Calculated properties

1. antiperovskite CFe3Sn (100) [Pm-3m]: PET-MAD MLIP molecular adsorption energy of H2 (MLIP-relaxed structures) -0.52 eV
2. orthorhombic Cu4Ge4Nd3 (121) [Immm]: PET-MAD MLIP molecular adsorption energy of H2 (MLIP-relaxed structures) -0.13 eV, H2 dissociation final-state energy EFS (adjacent fragments, ML potential energies and geometries) -0.79 eV
3. cubic CGaMn3 (100) [Pm-3m]: PET-MAD MLIP molecular adsorption energy of H2 (MLIP-relaxed structures) -0.35 eV